Simulation summary

At the rev-vdW-DF2 level, an ordered monolayer of the alkyne C14H26 (R-C≡CH → RCC* + ½ H2, R = dodecyl) on clean tantalum (110) surface (coverage 4.35 molecules nm⁻², 1 per surface cell) (remark: not checked against measurements) shows a per-molecule reaction energy ΔE_r (from the uncoated surface and gaseous reactant, ΔE_r < 0 favorable) of -4.86 eV, an area-normalised energy of reaction between the uncoated substrate and the vapour (negative when exothermic) of -21.1 eV/nm² and a WF of the uncoated surface of 4.98 eV.
According to rev-vdW-DF2, an ordered monolayer of the sulfonic acid C12H26O3S (R-SO3H → RSO3* + H*, R = dodecyl, H* on a surface anion) on adsorbate-free β-phase Ga₂O₃(010) (coverage 4.37 molecules nm⁻², 3 per surface cell) (remark: not checked against measurements; the uncoated surface has a lower, rebuilt form) has a per-molecule reaction energy ΔE_r (from the uncoated surface and gaseous reactant, ΔE_r < 0 favorable) of -3.59 eV and an area-normalised energy of reaction between the uncoated substrate and the vapour (negative when exothermic) of -15.7 eV/nm².